According to ωB97M-V//r2SCAN+rVV10, the etch step *GaCl2 + HF(g) → *GaCl2-F + H (on 1 N) (HF splitting its H-F bond) on GaN(0001), with three Cl for every four top Ga atoms (1.05 nm² cell) (remark: not checked against measurements; other bonds change too; the polar slab has an unscreened field) has a ΔE of the same dissociation (separated reactants → most stable product found, not necessarily bonded as written) of 0.45 eV.
At the HSE06-D3(BJ)//r2SCAN+rVV10 level, the etch step HBr(g) → Br (on 1 Ga) + H (on 1 O) (HBr splitting its H-Br bond, starting over Zn and O) on amorphous InGaZnO₄ (6.9 OH/nm²) (1.16 nm² cell) (remark: not checked against measurements; one patch of a glass that a learned potential made; other bonds change too; the surface is metastable, as it has a lower form) shows a ΔE of the same dissociation (separated reactants → most stable product found, not necessarily bonded as written) of -2.08 eV.
According to RPBE//r2SCAN+rVV10, the etch step HF(g) → F (on 1 Zr) + H (on 1 O) (HF splitting its H-F bond, starting over Zr and O) on hydroxylated monoclinic ZrO2(-111), with 4.5 bridging OH per nm² (1.33 nm² cell) (remark: not checked against measurements; other bonds change too) has an energy of the same dissociation (from the separated reactants to its lowest product found, which may be bonded otherwise than in the equation) of -1.00 eV.